Calculated properties

TASK on r2SCAN geometries gives the P63mc phase of GaN incorporating 2.7×10²¹ Hg atoms per cm³ in place of 6.25% of its Ga atoms (periodically repeated neutral dopants, lattice constants fixed at the undoped r2SCAN values, no SOC) (remark: not checked against measurements) a total moment μ_tot per dopant of 1 μB, a local spin moment m_Hg of 0.10 μB and a magnetic moment on the nearest neighbors of Hg of 0.72 μB.
LAK on r2SCAN geometries predicts that crystalline InGaZnO₄ (R3m) at a substitutional Te doping level of 1.4×10²¹/cm³ (Ga-site fraction 11.1%) (crystalline, separate Ga and Zn layers, periodic dopants (q = 0, site sym. m), undoped r2SCAN cell, w/o SOC) (remark: not checked against measurements; another form is close in energy, and other methods may prefer it) has a total moment μ_tot per dopant of 1 μB, a local spin moment m_Te of 0.50 μB and a magnetic moment on the nearest neighbors of Te of 0.26 μB.
TASK on r2SCAN+rVV10 geometries predicts that chlorine-doped 2H-WS₂ (P63/mmc) at a doping level of 3.7×10²⁰ atoms/cm³ (1% S-site substitution) (layered bulk, q = 0 dopants in a periodic supercell, cell fixed at the host r2SCAN+rVV10 lattice, dopant site m, spin-orbit coupling not included) (remark: not checked against measurements; another form is close in energy, and other methods may prefer it) has a total moment μ_tot per dopant of 1 μB, a local spin moment m_Cl of 0.07 μB and a magnetic moment on the nearest neighbors of Cl of 0.79 μB.
LAK on r2SCAN geometries gives AlAs (F-43m) with O on 1.56% of the As sites (3.4×10²⁰ cm⁻³) (periodic array of neutral dopants, at the undoped r2SCAN lattice, site symmetry 3m, no spin-orbit coupling) (remark: not checked against measurements) a total moment μ_tot per dopant of 1 μB, a local spin moment m_O of 0.06 μB and a magnetic moment on the nearest neighbors of O of 0.18 μB.
r²SCAN gives rutile GeO2 (P42/mnm) with Mo on 6.25% of the Ge sites (2.2×10²¹ cm⁻³) (periodic array of neutral dopants, at the undoped r2SCAN lattice, no spin-orbit coupling) (remark: not checked against measurements) a total moment μ_tot per dopant of 2 μB, a local spin moment m_Mo of 1.65 μB and a magnetic moment on the nearest neighbors of Mo of 0.06 μB.
TASK on r2SCAN+rVV10 geometries predicts that γ-InSe:N (R3m) with 6.25% of Se replaced by N (1.1 × 10^21 cm^-3) (bulk layered compound, periodically repeated neutral dopant, 3-fold In-coordinated site in the top half of its layer along z, undoped r2SCAN+rVV10 lattice parameters, site symmetry 3m, scalar-relativistic) (remark: not checked against measurements; another form is close in energy, and other methods may prefer it; its carriers are neither clearly free nor bound) has a total moment μ_tot per dopant of 1 μB, a local spin moment m_N of 0.49 μB and a magnetic moment on the nearest neighbors of N of -0.01 μB.
LAK on r2SCAN geometries predicts that heavily Sn-doped InAlP₂ (P-4m2) with 6.25% substitution on the Al sublattice (6.8×10²⁰ cm⁻³) (long-range-ordered alloy, regularly spaced neutral dopants, constrained to the pristine r2SCAN cell, no SO coupling) (remark: not checked against measurements) has a total moment μ_tot per dopant of 1 μB, a local spin moment m_Sn of 0.17 μB and a magnetic moment on the nearest neighbors of Sn of 0.34 μB.
LAK on r2SCAN geometries gives α-Ga₂O₃ (R-3c) with a 3.12% Ce fraction on the Ga sublattice (1.3×10²¹ cm⁻³) (periodically repeated neutral dopants, lattice constants fixed at the undoped r2SCAN values, no SOC) (remark: not checked against measurements; dopant states pin the Fermi level, so the carrier count is an estimate) a total moment μ_tot per dopant of 0.93 μB, a local spin moment m_Ce of 0.93 μB and a magnetic moment on the nearest neighbors of Ce of -0.04 μB.
LAK on r2SCAN geometries predicts that 0.781 at.% Se-substituted Ge (Fd-3m, impurity density 3.4×10²⁰ cm⁻³) (neutral dopants in a periodic supercell, undoped r2SCAN lattice parameters, without SOC, CBM taken at L) (remark: not checked against measurements; its carriers are neither clearly free nor bound) has a total moment μ_tot per dopant of 0.11 μB, a local spin moment m_Se of 0.00 μB and a magnetic moment on the nearest neighbors of Se of 0.05 μB.
r²SCAN predicts that 4H-SiC (P63mc) with Mg on 1.56% of the C sites (7.6×10²⁰ cm⁻³) (periodic array of neutral dopants, site beside 4 Si (hexagonal), at the undoped r2SCAN lattice, site symmetry m, no spin-orbit coupling) (remark: not checked against measurements; another form is close in energy, and other methods may prefer it) has a total moment μ_tot per dopant of 2 μB, a local spin moment m_Mg of 0.09 μB and a magnetic moment on the nearest neighbors of Mg of 0.53 μB.
r2SCAN on r2SCAN+rVV10 geometries predicts that bromine-doped 2H-MoTe₂ (P63/mmc) at a doping level of 5.4×10²⁰ atoms/cm³ (2.08% Te-site substitution) (layered bulk, q = 0 dopants in a periodic supercell, cell fixed at the host r2SCAN+rVV10 lattice, dopant site m, spin-orbit coupling not included) (remark: not checked against measurements; another form is close in energy, and other methods may prefer it) has a total moment μ_tot per dopant of 0.99 μB, a local spin moment m_Br of 0.01 μB and a magnetic moment on the nearest neighbors of Br of 1.20 μB.
TASK on r2SCAN geometries predicts that GaAlAs2 (P-4m2) with C on 6.25% of the Ga sites (6.8×10²⁰ cm⁻³) (ordered alloy, periodic array of neutral dopants, at the undoped r2SCAN lattice, no spin-orbit coupling) (remark: not checked against measurements) has a total moment μ_tot per dopant of 0.75 μB, a local spin moment m_C of 0.12 μB and a magnetic moment on the nearest neighbors of C of 0.15 μB.
HSE06 on r2SCAN geometries gives heavily Zn-doped Si₃Ge (P-4m2) with 2.08% substitution on the Si sublattice (7.5×10²⁰ cm⁻³) (ordered alloy, periodic neutral dopants, site beside 2 Si and 2 Ge, undoped r2SCAN lattice, site symmetry mm2, no SOC) (remark: not checked against measurements; another form is close in energy, and other methods may prefer it; unreliable, as the coarse k-mesh may polarize the carriers falsely) a total moment μ_tot per dopant of 0.47 μB, a local spin moment m_Zn of 0.03 μB and a magnetic moment on the nearest neighbors of Zn of 0.12 μB.
LAK on r2SCAN geometries predicts that the P63mc phase of ZnO incorporating 1.2×10²¹ Ce atoms per cm³ in place of 2.78% of its Zn atoms (dopants neutral and periodically arranged, cell fixed at undoped r2SCAN, Wyckoff site symmetry m, no SOC) (remark: not checked against measurements; another form is close in energy, and other methods may prefer it) has a total moment μ_tot per dopant of 1 μB, a local spin moment m_Ce of 0.97 μB and a magnetic moment on the nearest neighbors of Ce of -0.03 μB.
r2SCAN on r2SCAN+rVV10 geometries gives HfS2 (P-3m1) with V on 11.1% of the Hf sites (1.7×10²¹ cm⁻³) (bulk layered crystal, periodic array of neutral dopants, at the undoped r2SCAN+rVV10 lattice, no spin-orbit coupling) (remark: not checked against measurements) a total moment μ_tot per dopant of 1.01 μB, a local spin moment m_V of 1.22 μB and a magnetic moment on the nearest neighbors of V of -0.17 μB.
r²SCAN gives the P63mc phase of AlN incorporating 1.3×10²¹ Pb atoms per cm³ in place of 2.78% of its Al atoms (periodically repeated neutral dopants, lattice constants fixed at the undoped r2SCAN values, no SOC) (remark: not checked against measurements) a total moment μ_tot per dopant of 1 μB, a local spin moment m_Pb of 0.23 μB and a magnetic moment on the nearest neighbors of Pb of 0.58 μB.
r²SCAN gives 3C-SiC (F-43m) with Zn on 1.56% of the Si sites (7.6×10²⁰ cm⁻³) (periodic array of neutral dopants, at the undoped r2SCAN lattice, no spin-orbit coupling) (remark: not checked against measurements) a total moment μ_tot per dopant of 2 μB, a local spin moment m_Zn of 0.17 μB and a magnetic moment on the nearest neighbors of Zn of 0.64 μB.
TASK on r2SCAN geometries predicts that AlN (P63mc) with S on 1.39% of the N sites (6.7×10²⁰ cm⁻³) (periodic array of neutral dopants, at the undoped r2SCAN lattice, site symmetry m, no spin-orbit coupling) (remark: not checked against measurements) has a total moment μ_tot per dopant of 1 μB, a local spin moment m_S of 0.00 μB and a magnetic moment on the nearest neighbors of S of 0.13 μB.
r²SCAN gives Pmc2₁ MgZnO₂ with an W-for-Mg substitution level of 3.12% (6.6×10²⁰ cm⁻³) (ordered alloy host, neutral dopants in a periodic supercell, lattice fixed at undoped r2SCAN values, Cs site, without spin-orbit coupling) (remark: not checked against measurements; another form is close in energy, and other methods may prefer it) a total moment μ_tot per dopant of 2.82 μB, a local spin moment m_W of 1.83 μB and a magnetic moment on the nearest neighbors of W of 0.29 μB.
LAK on r2SCAN geometries gives Cd-site-doped CdTe (F-43m) with 4.5×10²⁰ Cu atoms per cm³ (3.12% of that sublattice) (ordered doping with neutral centers, lattice parameters constrained to undoped r2SCAN+rVV10 values, excluding spin-orbit coupling) (remark: not checked against measurements) a total moment μ_tot per dopant of 0.12 μB, a local spin moment m_Cu of 0.03 μB and a magnetic moment on the nearest neighbors of Cu of 0.04 μB.
TASK on r2SCAN geometries predicts that Zn2SnO4 (P4122) with W on 25% of the Sn sites (3.1×10²¹ cm⁻³) (periodic array of neutral dopants, at the undoped r2SCAN lattice, no spin-orbit coupling) (remark: not checked against measurements) has a total moment μ_tot per dopant of 2 μB, a local spin moment m_W of 1.68 μB and a magnetic moment on the nearest neighbors of W of -0.06 μB.